Computed values

DFT (r2SCAN) gives an O atom (bonded to 2 In and 1 Ga; to 3 In and 1 Ga without the defect; 3.33 Å from the defect) at an O vacancy holding one H (charge -1; as H on metal; the missing O was bonded to 3 In and 1 Ga; nearest metals Ga at 1.9 Å, In at 2.6 Å, In at 2.7 Å, In at 3.1 Å and Ga at 3.2 Å) in amorphous InGaZnO4 of low density (5.53 g/cm³) (remark: not checked against measurements; a learned potential made the glass; metals trap two of the electrons, and in HSE06 such forms are almost never as stable as charge +1; includes a lasting rearrangement of the glass; without the cell's charged background, about 0.2 eV higher per unit of positive charge; with the core hole its sign may differ) an O 1s binding energy shift in the initial-state approximation, relative to the O mean in the pristine film of -0.39 eV and an initial-state O 1s core-level binding energy shift relative to the same atom in the defect-free structure of -0.39 eV.

rev-vdW-DF2 predicts that an ordered monolayer of the thiol C12H23F3S (R-SH → RS* + ½ H2, R = 12,12,12-trifluorododecyl) on bare W(110) surface (packing density 4.04 molecules/nm², 2 per supercell) has a number of gauche defects in the tails of 0 per cell, a mean number of surface anchoring bonds of 3 per molecule and a mean bonding distance between sulfur in the molecule and tungsten in the surface of 2.44 Å.

PBE0-D3(BJ)//ωB97X-D3(BJ) predicts that the reaction of SiF4 with SiH4 to form SiH3SiF3 and HF in the gas phase (remark: not checked against measurements) has a reaction enthalpy ΔH_r (298 K) of 138.9 kJ/mol.

transition-state theory on r²SCAN+rVV10 gives HfCl4 adsorbed on a full inhibitor layer of benzenethiol (bound by PhSH → C6H5S* + ½ H2; 5.4 per nm²), less one molecule per cell, on bare Cu(111) (1.48 nm² cell, gas at 10 Pa) (remark: not checked against measurements; with estimated vibrations) a log10 of the fractional coverage of physisorbed or chemisorbed intact molecules in equilibrium with the gas at 250 °C, not counting reactions of -10.2.

r²SCAN-D4//PBE0-D3(BJ) gives the gas-phase reaction Al(MeCp)I2 → Al(MeCp)I + I (remark: not checked against measurements) a heat of reaction, ΔH, at 298 K of 299.4 kJ/mol.

HSE06-D3(BJ)//r²SCAN+rVV10 gives the reaction [C6H6N]* + Ru(tmm)(CO)3 → [C6H6N]Ru(tmm)(CO)2* + CO (Ru(tmm)(CO)3 = tricarbonyl(trimethylenemethane)ruthenium) at a full inhibitor layer of aniline (bound by aniline + OH* → C6H6N* + H2O; 2.7 per nm²), less one molecule per cell, on amorphous TiO2 with 4.1×10¹⁴ OH/cm² (1.46 nm² of surface per supercell) (remark: not checked against measurements; one patch of a glass that a learned potential made) a ΔE_r for forming the adsorbed products from the non-interacting reactants of 0.23 eV and an overall energy change of reaction from isolated reactants to isolated products of 0.37 eV.

B2GP-PLYP-D3(BJ)//ωB97X-D3(BJ) predicts that gaseous RuFCl3 (name: trichlorofluororuthenium) (remark: a ground state's spin is unsure) has an electronic energy difference (triplet minus singlet) of 0.18 eV and an electronic energy of the quintet relative to the singlet of 0.12 eV.

r²SCAN-D4//ωB97X-D3(BJ) predicts that the gas-phase dissociation InMe2(NHMe) → InMe2 + NHMe (remark: not checked against measurements) has a dissociation energy at 0 K of 2.68 eV.